Simulation summary

| Formula | Space group | Case | Functional | Remark | Result |
|---|---|---|---|---|---|
| pseudomorphically strained Zr thin film on an adsorbate-free Ti-terminated TiN(111) substrate | - | - | r2SCAN+rVV10 | - | biaxial misfit strain relative to the film's own hcp (0001) plane (tensile positive) -7.6 % |
| parallel bilayer of SnSe2 on GaSe midway between AbbA BcA and AbbA CaB stacking | - | stacking order: bottom → top, anions: uppercase, in-plane lattices: strained to match | HSE06-D3(BJ) on r2SCAN+rVV10 geometries | not checked against measurements | dipole potential step (upper vacuum relative to lower vacuum) -26.3 mV |
| complex of MoCl<sub>4</sub> with SiH<sub>3</sub>Cl produced in the gas-phase abstraction reaction between MoCl<sub>5</sub> and SiH<sub>3</sub> | - | on the triplet surface | ωB97X-D3(BJ) | - | S − ΣS(free reactants) at 298 K, 1 bar -139.9 J/(mol K); Hirshfeld charge of the first reactant fragment -0.17 e; fragment spin population of reactant 1 1.99 |
| an isolated pair of neutral C and Ta atoms | - | lowest electronic state found, relative to the separate atoms | scalar-relativistic CCSD(T) | not checked against measurements | interaction energy at a separation of 0.5 Å 665.4 eV; interaction energy at a separation of 0.6 Å 369.8 eV; interaction energy at a separation of 0.7 Å 211.1 eV |
| the reaction AlH2F* → AlHF* + H* on Al-terminated Al3Ta(110) | - | - | rev-vdW-DF2 | this method puts whole depositions too far uphill | reaction energy relative to isolated adsorbed species, without coadsorbate interactions 0.66 eV |
| electron-impact cracking of ZrCl(OH) gas to ZrCl⁺ + OH + 2e⁻ | - | - | CCSD(T)//ωB97X-D3(BJ) | not checked against measurements; a ground state's spin is unsure | thermodynamic energy threshold E<sub>thr</sub> at 0 K 12.32 eV |
| CrB-type nickel monoboride | - | no grain boundaries, completely diffuse surface scattering, orientation average | PBEsol + a Boltzmann size-effect model | not checked against measurements; its bulk resistivity comes from a calculation that missed its lab check | resistivity of a 5 nm wide square wire at 295 K 32.9 μΩ cm; resistivity of a 10 nm wide square wire at 295 K 21.3 μΩ cm; resistivity of a 20 nm wide square wire at 295 K 15.5 μΩ cm; resistivity of a 50 nm wide square wire at 295 K 12.1 μΩ cm |
| cubic iridium | Fm-3m, cubic | freestanding 1.78 nm (111) film, 8 atomic planes, ordered array of 7.8 O adatoms per nm² on the upper surface | PBEsol + non-self-consistent spin-orbit coupling on rescaled r2SCAN geometries | - | density of states at the Fermi energy per conductor atom 1.01 states/(eV atom) |